First-principles data

Crystal & Symmetry & Case & Functional & Remark & Result \\
\hline
Mn2WSe4 & P1 & - & DFT (r2SCAN) & - & root mean square displacement (RMSD) of Se along the crystallographic a axis at 298 K 0.098 angstrom; root-mean-square displacement of selenium atoms along b at 298 K 0.098 angstrom; rms vibrational amplitude of selenium in the c direction at 298 K 0.097 angstrom \\
Mg4TiN4 & P-1 & Tm on Mg's site, site 2i at 0.25 0.74 0.5, in the growth that favours it most & r2SCAN with HSE06 band edges & further charges may be stable & defect formation energy at mid-gap -0.13 eV \\
Cl8 Na2 Sn1 Ti1 & P2/m & - & r2SCAN+rVV10 shifted to the HSE06 gap & - & absorption coefficient at 589 nm from direct transitions 4.6 per μm \\
Au1 Ga2 La1 Pt1 & P4/nmm & 197Au Mössbauer parameters & DFT (r2SCAN) & - & gold quadrupole splitting Δ 0.09 mm/s; Au-site Vzz 0.85 ×10²¹ V/m²; gold electric field gradient (EFG) asymmetry parameter 0.00 \\
Au1 Se2 Sn1 & R-3m & 197Au Mössbauer parameters & DFT (r2SCAN) & - & gold quadrupole splitting Δ 0.23 mm/s; Au-site Vzz 2.16 ×10²¹ V/m²; gold electric field gradient (EFG) asymmetry parameter 0.00 \\
Co2 Ni1 & I41/amd & - & r2SCAN + SOC & - & magnetocrystalline anisotropy constant -0.36 MJ/m³; magnetic anisotropy energy (MAE) -0.024 meV per magnetic atom \\
As1 In3 P2 & Cc & - & r2SCAN+rVV10 & - & single-axis rms displacement u_rms (In, 0 K) 0.041 angstrom; single-axis rms displacement u_rms (As, 0 K) 0.042 angstrom; single-axis rms displacement u_rms (P, 0 K) 0.049 angstrom \\
Au2 Ir2 Mg7 & P-1 & - & DFT (r2SCAN) & - & Ir-site Vzz -4.65 ×10²¹ V/m²; iridium electric field gradient (EFG) asymmetry parameter 0.87; magnitude of CQ(Ir) 91.7 MHz; highest pure quadrupole resonance frequency of iridium 51.3 MHz; Au-site Vzz -22.7 ×10²¹ V/m²; gold electric field gradient (EFG) asymmetry parameter 0.40 \\
Cr1 Li1 P2 Se6 & C2 & - & r2SCAN + SOC & - & μ_orb of Cr (spins ∥ [0.30 0 1]) -0.008 μB; m_orb(Cr) for M ∥ b 0.007 μB \\
Cr1 Hf1 Ir2 & P4/mmm & 193Ir Mössbauer parameters & DFT (r2SCAN) & - & iridium quadrupole splitting Δ 2.49 mm/s; Ir-site Vzz 15.5 ×10²¹ V/m²; iridium electric field gradient (EFG) asymmetry parameter 0.51 \\
Ba4 O3 & P-43m & substitutional Cl impurity at the O site (ClO), growth conditions most conducive to defect formation & r2SCAN+rVV10 with HSE06 band edges & - & defect formation energy at mid-gap 0.44 eV \\
K2 Pt1 Te2 & Immm & p-type transport & HSE06 + SOC & - & Seebeck coefficient S at T = 600 K and doping concentration 1e+18 cm⁻³ 637 μV K⁻¹; Seebeck coefficient S at T = 600 K and doping concentration 1e+19 cm⁻³ 439 μV K⁻¹; Seebeck coefficient S at T = 600 K and doping concentration 1e+20 cm⁻³ 247 μV K⁻¹; Seebeck coefficient S at T = 600 K and doping concentration 1e+21 cm⁻³ 98 μV K⁻¹ \\
ordered Hg0.5Cd0.5O & C2/m & native Hg interstitial (Hg_{i}), chemical potential limit: equilibrium with host decomposition phases & r2SCAN with HSE06 band edges & further charges may be stable; The perfect crystal gains by a distortion that a defect or a carrier set off in another calculation, so it is probably unstable at 0 K, and these numbers are for the undistorted form & formation energy (charge +2, Fermi level at VBM) 0.31 eV \\
Ag3 Au2 Sr3 & Cmcm & - & DFT (r2SCAN) & - & Au-site Vzz 15.8 ×10²¹ V/m²; gold electric field gradient (EFG) asymmetry parameter 0.14; magnitude of CQ(Au) 209 MHz; highest pure quadrupole resonance frequency of gold 105 MHz \\
Au3 Cs8 I4 & C2/m & - & r2SCAN+rVV10 & - & energy above the convex hull 91 meV per atom; cohesion energy 2.57 eV atom⁻¹; density ρ 4.31 g/cm³; energy of formation including the spin-orbit interaction -0.971 eV atom⁻¹ \\
Cr2 Li3 Mn1 Se6 & C2/m & - & r2SCAN + SOC & - & μ_orb of Mn (spins ∥ [0.29 0 1]) 0.022 μB; μ_orb of Cr (spins ∥ [0.29 0 1]) 0.003 μB; μ_orb of Mn (spins ∥ [1 0 0.04]) 0.019 μB; μ_orb of Cr (spins ∥ [1 0 0.04]) -0.001 μB \\
calcium dodecahydro-closo-dodecaborate & C2/c & absolute temperature 300 K & DFT (r2SCAN) & - & a-axis lattice thermal conductivity of a single 100 nm grain 0.48 W/(m·K); intragranular κ_lat along the b axis (grain size 100 nm) 0.56 W/(m·K); c-axis κph within one 100 nm crystallite 0.36 W/(m·K) \\
Al8 Co2 Fe1 & Immm & - & r2SCAN + SOC & - & m_orb(Fe) for M ∥ b 0.023 μB; μ_orb of Fe (spins ∥ [1 0 −0.47]) 0.029 μB \\
Ag1 Ir1 Sc3 & Cmcm & - & DFT (r2SCAN) & - & Ir-site Vzz -5.39 ×10²¹ V/m²; iridium electric field gradient (EFG) asymmetry parameter 0.06; magnitude of CQ(Ir) 106 MHz; highest pure quadrupole resonance frequency of iridium 53.2 MHz \\
Al1 Fe1 Ga4 & I4/mcm & - & DFT (r2SCAN) & - & Curie point temperature 445 K; T_ord (mean field) 501 K; Weiss constant θ 501 K; spin-wave bandwidth 271 meV \\
La2 Mn2 O3 Se2 & I4/mmm & - & r2SCAN + SOC & - & orbital moment of Mn for c-axis magnetisation 0.004 μB; orbital magnetic moment of manganese with spins along the a axis 0.008 μB \\
As1 Ca4 O1 Sb1 & I4mm & - & r2SCAN + SOC & - & S_undoped(600 K) with DOS scattering -696 μV K⁻¹ \\
a-TaO (atomic ratio Ta:O = 28.6:71.4) & - & Co in an interstitial position (Co_{i}), site average & hybrid DFT (HSE06) & this method failed its lab check; a learned potential made the glass; the carrier often lies away from the defect & ε(+3/+4) − Ev 1.16 eV; Ec − ε(+3/+4) 3.73 eV; ε(+2/+4) − Ev 1.21 eV; Ec − ε(+2/+4) 3.67 eV \\
B2 Ni1 Ti2 & Cmmm & - & r2SCAN + SOC & - & μ_orb of Ni (spins ∥ [1 −0.04 0]) 0.023 μB; μ_orb of Ni (spins ∥ [0.46 1 0]) 0.018 μB \\